According to r2SCAN meta-GGA, Mg₂CdZn₂Se₅ in Imm2 has a hole effective mass (harmonic mean over directions) of 0.456 m_e.

According to r2SCAN meta-GGA, MgHgZn3Se5 in R3m has a hole effective mass (harmonic mean over directions) of 0.332 m_e.

According to r2SCAN meta-GGA, AgCuIn₂Se₃S in P1 (remark: doubtful: the gap is so narrow that the bands may be inverted) has a hole effective mass (harmonic mean over directions) of 0.160 m_e.

At the MVS level, KNaLiVS4 in I-4 shows a hole effective mass (harmonic mean over directions) of 1.267 m_e.

According to SG4, RbLi₂ScAs₂ in P3̄m1 has a hole effective mass (harmonic mean over directions) of 0.416 m_e, a G_Hill of 24.17 GPa, a Young's modulus (Voigt–Reuss–Hill average) of 59.07 GPa, an elastic constant C11 of 86.36 GPa and an elastic constant C12 of 15.81 GPa.

According to r2SCAN meta-GGA, BaSnS₂ in Pm has a hole effective mass (harmonic mean over directions) of 0.382 m_e.

According to DFT (PBEsol), Ga₄Se₂TeS₃ in P1 has a hole effective mass (harmonic mean over directions) of 0.752 m_e, a G_Hill of 20.46 GPa, a Young's modulus (Voigt–Reuss–Hill average) of 50.64 GPa, a max. Γ phonon freq. (computed cell) of 322.8 cm-1, a Ga₂SeTe₂–Ga₂SeS₂ mixing energy (Imm2 endmembers as reference) of 19.24 meV per atom and a Poisson's ratio (Voigt–Reuss–Hill average) of 0.237.

At the TASK level, In₄Al₂PAs₅ in P3m1 shows a hole effective mass (harmonic mean over directions) of 0.234 m_e.

According to mBEEF, Na₂N₃Br in P4/mbm (remark: doubtful) has a hole effective mass (harmonic mean over directions) of 1.404 m_e.

At the DFT (PBEsol) level, Al4GaAs5 in Imm2 shows a hole effective mass (harmonic mean over directions) of 0.204 m_e, a G_Hill of 40.20 GPa, a Young's modulus (Voigt–Reuss–Hill average) of 101.6 GPa, a Poisson's ratio (Voigt–Reuss–Hill average) of 0.264 and an empirically estimated Vickers hardness of 6.070 GPa.

At the MS2 level, ordered KSe₀.₇₅S₀.₂₅ in P3m1 shows a hole effective mass (harmonic mean over directions) of 1.110 m_e.

According to MN15-L, InAl₂PAs₂ in Cm (remark: doubtful) has a hole effective mass (harmonic mean over directions) of 0.313 m_e.

According to DFT (PBEsol), Sc₃AlGeO₈ in Cm has a hole effective mass (harmonic mean over directions) of 1.954 m_e, a G_Hill of 55.84 GPa, a Young's modulus (Voigt–Reuss–Hill average) of 147.7 GPa, a max. Γ phonon freq. (computed cell) of 729.3 cm-1, a Poisson's ratio (Voigt–Reuss–Hill average) of 0.322 and a v_L (polycrystal) of 7.190 km/s.

According to DFT-LDA, CsMgAgSe₂ in Cmme (remark: doubtful) has a hole effective mass (harmonic mean over directions) of 0.701 m_e.

According to r2SCAN+rVV10, LiCuGa₂Se₃S in P1 has a hole effective mass (harmonic mean over directions) of 0.516 m_e and a LiCuGa₂Se₄–LiCuGa₂S₄ mixing energy (I4̄ endmembers as reference) of 3.035 meV per atom.

At the N12 level, Al₃PAs₂ in Pmm2 shows a hole effective mass (harmonic mean over directions) of 0.396 m_e.